DFT results

Q: What does DFT (r2SCAN) give for an O atom (bonded to 1 In, 1 Ga and 1 Zn; 3.25 Å from the defect) at an O vacancy (charge 0; the missing O was bonded to 3 In and 1 Ga; nearest metals In at 1.9 Å, In at 2.1 Å, In at 2.3 Å, Ga at 2.9 Å and Zn at 3.3 Å) in amorphous In-Ga-Zn oxide (In:Ga:Zn = 3:1:2) (remark: such values missed their lab check; a learned potential made the glass)?
A: The C_Q(¹⁷O) is 4.90 MHz and the electric field gradient asymmetry parameter is 0.24.

Task: estimate the DFT (r2SCAN) result for an O atom (bonded to 4 In; 2.86 Å from the defect) at interstitial H (charge -1; as H on metal; nearest metals In at 1.7 Å, In at 2.2 Å, In at 2.6 Å, In at 2.8 Å and In at 2.9 Å) in non-crystalline In₂O₃ (remark: such values missed their lab check; a learned potential made the glass; usually not the lowest form at this charge; the sign means little, as η is near 1).
Answer: C_Q(¹⁷O) 1.19 MHz and electric field gradient asymmetry parameter 0.95

Task: estimate the LAK on r2SCAN geometries result for an O atom (bonded to 2 In and 2 Zn at 1.89 to 2.21 Å) in amorphous mixed oxide of indium, gallium and zinc in the atomic proportions 3:1:1 (defect-free, quenched sample 6) (remark: such values missed their lab check; a learned potential made the glass).
Answer: C_Q(¹⁷O) 1.58 MHz

Task: estimate the DFT (r2SCAN) result for an O atom (bonded to 3 In and 1 Ga; 3.29 Å from the defect) at an O vacancy (charge +2; the missing O was bonded to 2 In and 1 Zn; nearest metals In at 1.7 Å, In at 2.4 Å, Zn at 2.8 Å, Ga at 3.1 Å and Zn at 3.5 Å) in amorphous In-Ga-Zn oxide (In:Ga:Zn = 2:1:2) (remark: such values missed their lab check; a learned potential made the glass).
Answer: C_Q(¹⁷O) 0.99 MHz and electric field gradient asymmetry parameter 0.88

Task: estimate the HSE06 on r2SCAN geometries result for an O atom (bonded to 1 Ga and 2 Zn; 2.79 Å from the defect) at an O vacancy holding one H (charge -1; as H on metal; the missing O was bonded to 4 Zn; nearest metals Zn at 1.6 Å, Zn at 1.8 Å, Zn at 1.8 Å, Zn at 2.5 Å and Zn at 3.4 Å) in a-Ga-Zn-O (cation ratio Ga:Zn = 1:5) (remark: such values missed their lab check; a learned potential made the glass; metals trap two of the electrons, and in HSE06 such forms are almost never as stable as charge +1).
Answer: C_Q(¹⁷O) 4.98 MHz

Q: What does HSE06 on r2SCAN geometries give for an O atom (bonded to 3 Ga; 2.67 Å from the defect) at an O vacancy with one H 2.4 Å away (charge -1; as H on metal; the missing O was bonded to 4 Ga; the metals nearest to the vacant site are Ga at 1.2 Å, Ga at 1.5 Å, Ga at 3.2 Å, Ga at 3.4 Å and Ga at 3.4 Å) in amorphous Ga2O3 (remark: such values missed their lab check; a learned potential made the glass; metals trap two of the electrons)?
A: The C_Q(¹⁷O) is 7.58 MHz.

Task: estimate the LAK on r2SCAN geometries result for an O atom (bonded to 3 In; 1.81 Å from the defect) at interstitial H (charge -1; as a hydroxyl; nearest metals In at 2.5 Å, In at 2.7 Å, In at 2.8 Å, In at 3.2 Å and In at 3.3 Å) in amorphous In-Ga-Zn oxide (In:Ga:Zn = 4:1:1) (remark: such values missed their lab check; a learned potential made the glass; metals trap two of the electrons, and in HSE06 such forms are almost never as stable as charge +1; includes a lasting rearrangement of the glass).
Answer: C_Q(¹⁷O) 3.84 MHz

Q: What does HSE06 on r2SCAN geometries give for an O atom (bonded to 1 Ga and 3 Zn; 3.79 Å from the defect) at an O vacancy with one H 3.9 Å away (charge -1; as H on metal; the missing O was bonded to 2 Ga and 2 Zn; the metals nearest to the vacant site are Ga at 1.4 Å, Ga at 1.7 Å, Ga at 2.1 Å, Ga at 3.0 Å and Ga at 3.6 Å) in amorphous Ga-Zn oxide (Ga:Zn = 5:1) (remark: such values missed their lab check; a learned potential made the glass; metals trap two of the electrons)?
A: The C_Q(¹⁷O) is -2.92 MHz.